Simulation summary

crystal; case; method; remark; ΔG_TS1 referenced to the separate reactants (Si–O bond making and H transfer, T = 25 °C) [kJ mol⁻¹]
the aqueous cleavage of the Si-Si bond of SiF3-SiF3 (a cluster model of silicon) by F⁻; 3 further explicit waters, etchant at 1 mol/L, associative path; ωB97M-V/SMD//B3LYP-D4; "this method missed its lab check; no saddle was found, so a constrained structure stands in for it"; 12.3